First-principles data

H diffusion along the coincidence interface of Mo(110) with bcc Ta(110), 9:8 coincidence cell, rotation angle 19.5°, Ta strained by 1.1% and 1.1%; r2SCAN meta-GGA (remark: this method missed its lab check; an idealized interface; an atom of the conductor has entered the other material); ΔE_sub of H relative to the most stable H state there: 1.21 eV